formula; symmetry; functional; remark; result
CdAg2SiTe3S; Cm, no. 8; r²SCAN; signs depend on the cell's orientation; "NLO coefficient d32 85.7 pm/V; NLO coefficient d11 -76.3 pm/V; NLO coefficient d31 -52.4 pm/V; NLO coefficient d13 -48.3 pm/V; NLO coefficient d33 8.15 pm/V; NLO coefficient d12 -4.45 pm/V"
ZnO; F-43m; r²SCAN; signs depend on the cell's orientation; NLO coefficient d14 -20.8 pm/V
Sc5AgS8; F-43m, no. 216; r²SCAN; signs depend on the cell's orientation; NLO coefficient d14 15.1 pm/V
Ag(C8H6ON4S)(PF6); Cm, no. 8; r²SCAN; signs depend on the cell's orientation; "NLO coefficient d12 -27.1 pm/V; NLO coefficient d11 -12.4 pm/V; NLO coefficient d32 1.23 pm/V; NLO coefficient d31 1.21 pm/V; NLO coefficient d13 0.63 pm/V; NLO coefficient d33 0.20 pm/V"
Sr3Ga3Ge2TaO14; P321, no. 150; r²SCAN; signs depend on the cell's orientation; NLO coefficient d11 -1.05 pm/V
Al2MgTe3Se; P1, no. 1; r²SCAN; signs depend on the cell's orientation; "NLO coefficient d14 -22.1 pm/V; NLO coefficient d32 -5.80 pm/V; NLO coefficient d31 5.79 pm/V; NLO coefficient d22 -3.96 pm/V; NLO coefficient d23 -3.78 pm/V; NLO coefficient d13 -2.86 pm/V"
Ba5OSe4; I4, no. 79; r²SCAN; signs depend on the cell's orientation; "NLO coefficient d33 7.29 pm/V; NLO coefficient d31 -0.42 pm/V"
ordered CuGa0.5Al0.5Te2; I-4, no. 82; r²SCAN; signs depend on the cell's orientation; "NLO coefficient d14 104 pm/V; NLO coefficient d31 -1.44 pm/V"
AlScBa2O5; Cm, no. 8; r²SCAN; signs depend on the cell's orientation; "NLO coefficient d12 -1.58 pm/V; NLO coefficient d33 1.35 pm/V; NLO coefficient d13 1.16 pm/V; NLO coefficient d32 -1.02 pm/V; NLO coefficient d11 -0.38 pm/V; NLO coefficient d31 0.18 pm/V"
SnAg2BaSe3S; P1, no. 1; r²SCAN; signs depend on the cell's orientation; "NLO coefficient d13 -5.01 pm/V; NLO coefficient d31 -3.75 pm/V; NLO coefficient d14 -3.03 pm/V; NLO coefficient d16 -2.37 pm/V"
Ba(ClO3)2 (barium chlorate); Fdd2, no. 43; r²SCAN; signs depend on the cell's orientation; "NLO coefficient d33 0.70 pm/V; NLO coefficient d32 -0.07 pm/V; NLO coefficient d31 0.02 pm/V"
cubic cesium perchlorate; -; r²SCAN; signs depend on the cell's orientation; NLO coefficient d14 -0.33 pm/V